KLi2Sb (Pmmn) was studied in r²SCAN+rVV10, where its magnetization M equals 0.00 μB/atom.
LaThBe4Si4 (P4/mmm, no. 123) was studied in linear response in PBEsol, where its λ_e-ph equals 0.60.